With PBE+D3(BJ), we obtain for BiVS4 (P-6m2) (+2.4% uniaxial strain along [1-100], other dimensions held) a net spin moment of 0.14 μB per atom.

When FeSi (phase not stated) is measured, the saturation moment per atom is 0.1 μB (5 K, disordered alloy, per Fe atom, magnetisation measurements). With DFT-LDA, we obtain for iron monosilicide (FeSi) (P6/mmm, no. 191) a net spin moment of 0.55 μB per atom.

Calculations on PrBi2O4I (P4/mmm) (at 12 GPa) with PBE+U yield a net spin moment of 0.25 μB per atom.

With GGA-PBE, we obtain for Co6 Mn1 Ni5 (P3m1, no. 156) a net spin moment of 1.13 μB per atom.

With r²SCAN, we obtain for half-Heusler ErNiSb (biaxial ε$_{∥}$ = -2.25%, (001) plane) a net spin moment of 1.00 μB per atom.

Calculations on Mn1 Sn1 (P4/mmm, no. 123) with r²SCAN yield a net spin moment of 1.90 μB per atom.

Calculations on EuBi2O4Cl (P4/mmm) (on the lattice of EuBi2O4Br) with GGA-PBE yield a net spin moment of 0.75 μB per atom.

Calculations on CuFeSe2 (P3m1) (+0.75% biaxial strain in the (0001) plane) with GGA-PBE yield a net spin moment of 0.94 μB per atom.

With GGA-PBE, we obtain for Fe1 Ga2 Te4 (P$\bar{4}$2m, no. 111) (at 6 GPa) a net spin moment of 0.00 μB per atom.

With GGA-PBE, we obtain for Al4 Mn8 Sc1 (C2, no. 5) a net spin moment of 0.00 μB per atom.

Calculations on Bi1 Co2 Mn1 O6 (Cmcm, no. 63) with PBE+U yield a net spin moment of 0.40 μB per atom.

With GGA-PBE, we obtain for sodium iron arsenide (NaFeAs) (P4/nmm, no. 129) (biaxial ε$_{∥}$ = -2%, (001) plane) a net spin moment of 0.00 μB per atom.